Al1 Ga1 In6 N8 [Pm, monoclinic]
functional: PET-OMAD-S (machine-learned potential)
frequency of the lowest Γ-point optical mode (negative values denote imaginary frequencies): 62.63 cm^-1

Au1 Bi3 Cu2 [P-3m1, trigonal]
functional: PW91
average DOS within approximately ±0.4 eV of the Fermi level: 0.459 states/eV per atom

N2 Nb1 Ta1 [P-6, hexagonal]
functional: revTPSS
average DOS within approximately ±0.4 eV of the Fermi level: 0.128 states/eV per atom

Hf3 Nb1 O8 [Amm2, orthorhombic], uniaxially strained by -3% along [010]
functional: PET-OMat-S (machine-learned potential)
E_strain: 7.191 meV/atom
axial stress under uniaxial loading (tensile positive): -6.897 GPa

WMo2ReS8 [P3m1], +0.5% biaxial strain in the (0001) plane
functional: DFT-PBE
average DOS within approximately ±0.4 eV of the Fermi level: 0.256 states/eV per atom
spin polarization ratio near the Fermi energy: 15.70 %
highest spin magnetic moment among all atomic sites: 0.342 μ_B

Hf1 N4 Ti1 Zr2 [Pmm2, orthorhombic], -3% (001) biaxial strain
functional: DFT-r2SCAN
length of lattice vector a: 3.080 Å
cell length b: 4.367 Å
lattice parameter c: 6.498 Å
calculated density: 8.834 g/cc
average nearest-neighbour interatomic distance: 2.176 Å
min. Ti–1NN distance: 2.163 Å

galena (lead monosulfide) [Fm-3m, cubic]
functional: SevenNet-0 (machine-learned potential)
shear modulus (VRH average): 22.78 GPa
Hill-averaged Young's modulus: 59.26 GPa
C11: 110.3 GPa
C12: 19.13 GPa
C44: 13.76 GPa
Voigt-Reuss-Hill Poisson ratio ν_VRH: 0.300
lab value: shear modulus = 32.6 GPa (galena), Young's modulus = 70.2 GPa (rock salt, ultrasonic sound velocity), C11 = 124 GPa (galena, 298 K), C12 = 28.9 GPa (galena, 298 K), C44 = 24.8 GPa (galena, single crystal, 298 K), Poisson's ratio = 0.27 (polycrystal, PECS sintered)

SnPtSe4 [C2/m], -2.4% biaxial strain in the (100) plane
functional: DFT (LDA)
calculated Eg: 0.0 eV